First-principles data

When trigonal GeSb (space group P-3m1, #164) is calculated with r2SCAN+rVV10, for the best-conducting or the mean polarisation, the energy ħω_pl of the lowest plasma resonance (highest-conductivity or mean polarisation) is 5.32 eV. When rhombohedral ordered Hf0.8Ti0.2N (space group R-3m, #166) is calculated with r2SCAN+rVV10, for the best-conducting or the mean polarisation, the energy ħω_pl of the lowest plasma resonance (highest-conductivity or mean polarisation) is 3.42 eV. We ran PBEsol, for the best-conducting or the mean polarisation on tetragonal MgPd2Sn2 (space group P-4m2, #115) (wavelength: 633, thickness: 10) and found that its energy ħω_pl of the lowest plasma resonance (highest-conductivity or mean polarisation) is 6.90 eV. When BaTl2 (space group P63/mmc) is calculated with r2SCAN+rVV10, for the best-conducting or the mean polarisation (remark: above a zero of ε1 at 0.35 eV that is too damped to count), the energy ħω_pl of the lowest plasma resonance (highest-conductivity or mean polarisation) is 8.69 eV. We ran r2SCAN, for the best-conducting or the mean polarisation on rhombohedral Li4Au2InSn (space group R3m, #160) and found that its energy ħω_pl of the lowest plasma resonance (highest-conductivity or mean polarisation) is 2.69 eV. We ran PBE, for the best-conducting or the mean polarisation on Zr2InC MAX phase (wavelength: 633, thickness: 10) and found that its energy ħω_pl of the lowest plasma resonance (highest-conductivity or mean polarisation) is 14.90 eV. When Nb3Si2 (space group P4/mbm) is calculated with r2SCAN, for the best-conducting or the mean polarisation (remark: above a zero of ε1 at 1.26 eV that is too damped to count), the energy ħω_pl of the lowest plasma resonance (highest-conductivity or mean polarisation) is 20.56 eV. We ran r2SCAN+rVV10, for the best-conducting or the mean polarisation on CaCuZnP2 (space group P3m1) and found that its energy ħω_pl of the lowest plasma resonance (highest-conductivity or mean polarisation) is 1.85 eV. We ran r2SCAN, for the best-conducting or the mean polarisation on B2 ScCo (remark: above a zero of ε1 at 0.62 eV that is too damped to count) and found that its energy ħω_pl of the lowest plasma resonance (highest-conductivity or mean polarisation) is 13.72 eV. We ran r2SCAN, for the best-conducting or the mean polarisation on cubic SrIrO3 and found that its energy ħω_pl of the lowest plasma resonance (highest-conductivity or mean polarisation) is 1.56 eV. We ran r2SCAN, for the best-conducting or the mean polarisation on NaHg (space group Cmcm) and found that its energy ħω_pl of the lowest plasma resonance (highest-conductivity or mean polarisation) is 2.49 eV. When SrMg3Tl (space group P4/nmm) is calculated with r2SCAN, for the best-conducting or the mean polarisation, the energy ħω_pl of the lowest plasma resonance (highest-conductivity or mean polarisation) is 10.25 eV. We ran r2SCAN, for the best-conducting or the mean polarisation on tetragonal ordered Na2.5Li0.5Sn (space group I-42d, #122) and found that its energy ħω_pl of the lowest plasma resonance (highest-conductivity or mean polarisation) is 1.57 eV. We ran r2SCAN, for the best-conducting or the mean polarisation on orthorhombic LiCaCd (space group Pnma, #62) (remark: above a zero of ε1 at 3.64 eV that is too damped to count) and found that its energy ħω_pl of the lowest plasma resonance (highest-conductivity or mean polarisation) is 8.56 eV. We ran r2SCAN, for the best-conducting or the mean polarisation on tetragonal KNi2Te2 (space group I4/mmm, #139) (remark: above a zero of ε1 at 0.86 eV that is too damped to count) and found that its energy ħω_pl of the lowest plasma resonance (highest-conductivity or mean polarisation) is 14.34 eV. When orthorhombic MgPdAl2 (space group Cmcm, #63) is calculated with r2SCAN, for the best-conducting or the mean polarisation, the energy ħω_pl of the lowest plasma resonance (highest-conductivity or mean polarisation) is 16.07 eV. We ran r2SCAN, for the best-conducting or the mean polarisation on hexagonal LiSr2Mg3 (space group P63/mmc, #194) and found that its energy ħω_pl of the lowest plasma resonance (highest-conductivity or mean polarisation) is 9.21 eV. When tetragonal Li2Sn5 (space group P4/mbm, #127) (wavelength: 633, thickness: 10) is calculated with r2SCAN+rVV10, for the best-conducting or the mean polarisation, the energy ħω_pl of the lowest plasma resonance (highest-conductivity or mean polarisation) is 14.21 eV. When MgPtAl2 (space group Cmcm) is calculated with r2SCAN, for the best-conducting or the mean polarisation, the energy ħω_pl of the lowest plasma resonance (highest-conductivity or mean polarisation) is 17.61 eV. We ran r2SCAN, for the best-conducting or the mean polarisation on hexagonal NbFeB (space group P-62m, #189) and found that its energy ħω_pl of the lowest plasma resonance (highest-conductivity or mean polarisation) is 22.76 eV. When PdGa (space group P213) is calculated with r2SCAN, for the best-conducting or the mean polarisation (remark: above a zero of ε1 at 1.33 eV that is too damped to count), the energy ħω_pl of the lowest plasma resonance (highest-conductivity or mean polarisation) is 13.76 eV. When Zr3CuAl5 (space group P-3m1) is calculated with r2SCAN, for the best-conducting or the mean polarisation (remark: above a zero of ε1 at 0.66 eV that is too damped to count), the energy ħω_pl of the lowest plasma resonance (highest-conductivity or mean polarisation) is 16.74 eV. We ran r2SCAN, for the best-conducting or the mean polarisation on tetragonal KPt4Ga4 (space group I422, #97) and found that its energy ħω_pl of the lowest plasma resonance (highest-conductivity or mean polarisation) is 11.71 eV. We ran r2SCAN, for the best-conducting or the mean polarisation on tetragonal LuMgPd2 (space group P4/mmm, #123) and found that its energy ħω_pl of the lowest plasma resonance (highest-conductivity or mean polarisation) is 9.85 eV. When tetragonal NaTa3O7 (space group I-4m2, #119) is calculated with r2SCAN+rVV10, for the best-conducting or the mean polarisation, the energy ħω_pl of the lowest plasma resonance (highest-conductivity or mean polarisation) is 2.28 eV. When tetragonal LiMgPd2Sb2 (space group I-42d, #122) is calculated with r2SCAN, for the best-conducting or the mean polarisation, the energy ħω_pl of the lowest plasma resonance (highest-conductivity or mean polarisation) is 2.61 eV. When Na3RhSi (space group P4/nmm) is calculated with r2SCAN, for the best-conducting or the mean polarisation, the energy ħω_pl of the lowest plasma resonance (highest-conductivity or mean polarisation) is 6.96 eV. We ran PBEsol, for the best-conducting or the mean polarisation on Sc2TaAlC2 (space group P63/mmc) (wavelength: 633, thickness: 10) (remark: above a zero of ε1 at 2.34 eV that is too damped to count) and found that its energy ħω_pl of the lowest plasma resonance (highest-conductivity or mean polarisation) is 16.60 eV. When orthorhombic LiCu2O3 (space group Pmmn, #59) is calculated with r2SCAN, for the best-conducting or the mean polarisation (remark: above a zero of ε1 at 1.96 eV that is too damped to count), the energy ħω_pl of the lowest plasma resonance (highest-conductivity or mean polarisation) is 5.32 eV. When orthorhombic AcNbO3 (space group Imma, #74) (wavelength: 633, thickness: 200) is calculated with PBEsol, for the best-conducting or the mean polarisation, the energy ħω_pl of the lowest plasma resonance (highest-conductivity or mean polarisation) is 2.71 eV. When tetragonal PtCdSn (space group P4/nmm, #129) is calculated with r2SCAN, for the best-conducting or the mean polarisation, the energy ħω_pl of the lowest plasma resonance (highest-conductivity or mean polarisation) is 12.12 eV. We ran r2SCAN+rVV10, for the best-conducting or the mean polarisation on orthorhombic CsIn2C4 (space group Pmma, #51) and found that its energy ħω_pl of the lowest plasma resonance (highest-conductivity or mean polarisation) is 7.06 eV.